DFT results

Within TASK, GdGaO$_3$ (R$\bar{3}$c, no. 167) is found to have a magnetic moment of 1.40 μB per atom.
Sc$_2$SnGeO$_7$ (Cm, no. 8) was studied in hybrid DFT (HSE06), where its ΔH$_f$ equals -2.58 eV per atom.
Within r2SCAN+D3(BJ)-ATM, Cs$_4$Rb$_2$OTe$_2$ (C2/m, no. 12) is found to have a highest zone-center phonon frequency of the computed cell of 241.8 cm-1 and a mixing energy relative to Cs$_6$OTe$_2$ and Rb$_6$OTe$_2$ in the P$\bar{3}$m1 structure of 5.814 meV atom⁻¹.
Within PBEsol+D3, GaO (I4/mmm, no. 139) is found to have a ΔH$_f$ of -1.60 eV per atom.
ordered Pb$_2$CdSe$_{2.5}$Te$_{0.5}$ (P$\bar{3}$m1, no. 164) was studied in r2SCAN+SOC, where its calculated lowest direct band-gap energy E$_{dir}$ equals 0.316 eV.
Zr$_2$AgAl$_3$ (R$\bar{3}$m, no. 166) was studied in HISS, where its lowest optical-branch frequency at the BZ center (negative for an imaginary mode) equals 120.5 cm-1.
Na$_2$ZnGeSeS$_3$ (Cm, no. 8) was studied in hybrid DFT (HSE06), where its calculated energy gap equals 2.23 eV.
pyrite-type PtP$_2$ (Pa$\bar{3}$, no. 205) was studied in HISS+SOC, where its calculated energy gap equals 2.25 eV.